Simulation summary

crystal, space group, system, theory, remark, result
MgO (magnesia), Fm-3m, "iron atom occupying a magnesium lattice site (FeMg), charge -1, spin 3/2, about D2h symmetry, nucleus: O with 5 Mg at 2.00 to 2.08 Å and 1 Fe at 2.23 Å, 2.23 Å from the atom with the most spin, mean of 4 alike", DD-PBE0 on HSE06 geometries, "the sign means little, as η is near 1", CQ(¹⁷O) -0.23 MHz
previously adsorbate-free (110) face of rutile-structure GeO2 in which 2 chlorine atoms take the place of each of 2.8 oxygen atoms per nm², -, "reaction O(surface) + Cl2(g) → 2 Cl(surface) + 1/2 O2(g), periodic surface cell, 1.07 nm² in area", RPBE//r2SCAN+rVV10, not checked against measurements; sensitive to the slab's thickness, average reaction energy from zero to this coverage 0.31 eV